First-principles data

We ran r2SCAN meta-GGA on orthorhombic Y₃Ni₂Rh₂Si₄ (space group #71) and found that its ρ × λ (worst axis) is 30.3 ×10⁻¹⁶ Ω m². We ran r2SCAN meta-GGA on tetragonal Cu₂GeSe₄ (space group #121) and found that its ρ × λ (worst axis) is 17.5 ×10⁻¹⁶ Ω m². When orthorhombic Ba₂BiAs (space group #63) is calculated with r2SCAN+rVV10, the ρ × λ (worst axis) is 323 ×10⁻¹⁶ Ω m². When tetragonal Au₂In₃Al (space group #115) is calculated with r2SCAN meta-GGA, the ρ × λ (worst axis) is 12.5 ×10⁻¹⁶ Ω m².